DFT results

orthorhombic perovskite HfCaO3 / a search for hops corrected in HSE06 (with a learned potential, which alone relaxed some or all structures) / migration barrier for interstitial Cu along the easiest path, by HSE06: 0.51 eV
LaTiN2 (Pmmn), (102) surface / r2SCAN meta-GGA / surface energy: 1.37 J/m²
Hg2MgS3 (#44), phosphorus substitutional on sulfur (P_S) / the study of a defect (r2SCAN+rVV10, against HSE06's band edges) / defect's formation energy in mid-gap, under the growth that favours it: 1.57 eV / defect's formation energy in mid-gap on its cheapest site, under the growth that favours it: 1.57 eV
Ni5O6 (10-1) surface (#12) / r2SCAN meta-GGA / adsorption energy of H by r2SCAN: -0.91 eV / adsorption energy of S by r2SCAN: 0.91 eV / adsorption energy of H less that of S by r2SCAN: -1.82 eV
sodalite-type Al6Ca4O13 (321) surface / r2SCAN+rVV10 (remark: may be polar) / surface energy: 1.60 J/m²
Li2Ti2Sb2O (I4/mmm) / r2SCAN meta-GGA / density: 4.89 g/cm³ / energy above competing phases: -20 meV/atom / cohesive energy: 4.22 eV/atom / states at Fermi level: 0.04 per eV per atom
ordered Na1.5Li0.5HfS3 (#12), antimony substitutional on hafnium (Sb_Hf) / r2SCAN, against HSE06's band edges / defect's acceptor level, above the valence-band top: 1.31 eV / defect's deepest level, from the nearer band edge: 1.31 eV
Co12Nb2P7 (#174) / r2SCAN meta-GGA / volume: 11.2 Å³ per atom
Hg7Cd8TaTe8Se8 (P1) / r2SCAN+rVV10 / volume: 31.7 Å³ per atom
Ta4Ag2O11 (#167) / the study of doping limits (r2SCAN, against HSE06's band edges) / n-type doping limit below the conduction-band bottom: 2.11 eV
GdSn3 (Pm-3m) / r2SCAN meta-GGA / mean energy of a set of vacancies: 0.20 eV
Pt2Mg3Sc3 (10-10) surface (#189) / r2SCAN meta-GGA / work function: 3.23 eV